At the DFT (r2SCAN) level, Mg diffusion along the Σ13 (320)[001] symmetric tilt grain boundary in fcc Cu (remark: this method missed its lab check) shows an energy of the substitutional Mg above the most stable state of Mg there of 0.00 eV, an energy of the pair of substitutional Mg and a vacancy on Cu sites above the most stable state of Mg there of 0.19 eV and an energy of the Mg interstitial or interstitialcy above the most stable state of Mg there of 0.18 eV.
At the DFT (r2SCAN) level, Mg grain-boundary diffusion in fcc Rh along the Σ5 (310)[001] symmetric tilt boundary (remark: this method missed its lab check) shows an energy of the substitutional Mg above the most stable state of Mg there of 0.00 eV, an energy of the pair of substitutional Mg and a vacancy on Rh sites above the most stable state of Mg there of 1.23 eV and an energy of the Mg interstitial or interstitialcy above the most stable state of Mg there of 0.96 eV.